Calculated properties

At the vdW-DF3-opt1 level, SrCaAs4 [C2/m] shows an energy of formation of -0.7 eV per atom.

At the r²SCAN+rVV10 level, Sc₄ZrFe₅ [P4/mmm] (at p = 2 GPa) shows a spin polarisation near the Fermi level of -57.72 % and a largest spin moment on one atom of 2.555 μB.

At the rVV10 level, C₉H₇Sb₃ [P1̄] shows a density of 3.296 g/cm³, a mean distance to the nearest neighbour of 1.329 Å, a lattice constant a of 3.518 Å, a lattice constant b of 9.654 Å, a lattice constant c of 15.27 Å and a mean distance from the Sb site to its first shell of neighbours of 2.180 Å.

According to DFT-r2SCAN, Ti2V2CN3 [Cmmm] (+1.2% uniaxial strain along [001]) has a volume of 9 Å³ per atom.